compound; functional; remark; result
face-centered cubic Pb (110) grown on β-TeO3 (01-12); r2SCAN+rVV10; this method failed a lab check: work of separation; ideal work of separation 2.52 J/m2
PtSi on Si(110), with segregated In; DFT-r2SCAN; -; γ_int 0.723 J/m2
P6/mmm LaGa2(0001) on Cmcm Al2TiO5(011); r2SCAN+rVV10 with HSE06 band edges; this method failed a lab check: a barrier's change between two metals on one substrate; "barrier height Φ_Bn 0.400 eV; barrier height Φ_Bp 4.32 eV"
fcc Cu (100) grown on orthorhombic HfSi2 (001), fit 4; r2SCAN+rVV10; -; "ideal work of separation 3.02 J/m2; shortest distance across the interface 2.22 Å; contact potential V_c 0.127 eV"
Re(0001) on Nb2O5(110) (B-type pentoxide structure); r2SCAN+rVV10; this method failed a lab check: a work of adhesion's change between two substrates; "ideal work of separation 1.59 J/m2; interfacial work of adhesion (bounded above by 2γ of the metal) 1.59 J/m2; contact angle 120 deg"
Y0.9Mg0.1O1.45/4H-SiC heterojunction; r2SCAN with hybrid band edges; a learned potential made the glass; VBO (barrier for holes) 2.51 eV
L12 VRh3 (110) grown on trigonal La2O3 (0001); r2SCAN+rVV10; -; "shortest distance across the interface 1.83 Å; interfacial dipole 1.41 eV"
P6/mmm TaB2(10-11) on P21212 As2SO6(001); r2SCAN+rVV10; -; "shortest distance across the interface 2.28 Å; interfacial dipole 0.695 eV"
WS2/HgI2 heterobilayer; r2SCAN+rVV10 with HSE06 band edges; this method failed a lab check: barrier for holes; barrier height for holes going from HgI2 to WS2 -0.594 eV
rhombohedral GeTe (11-20) grown on hexagonal Ba4Ta2O9 (0001); r2SCAN+rVV10; -; "ideal work of separation 0.239 J/m2; shortest distance across the interface 3.43 Å; interfacial dipole 0.761 eV"
AlZn gate electrode on HfO2; r2SCAN with HSE06 band edges; "a learned potential made the glass; doubtful"; barrier height Φ_Bp 4.41 eV
β-Al1.5In0.5O3/β-Al0.5Ga1.5O3 on β-Al1.5In0.5O3(−201); a dielectric-dependent hybrid+SOC; this method failed a lab check: barrier for holes; barrier height for holes going from β-Al1.5In0.5O3 to β-Al0.5Ga1.5O3 -0.0851 eV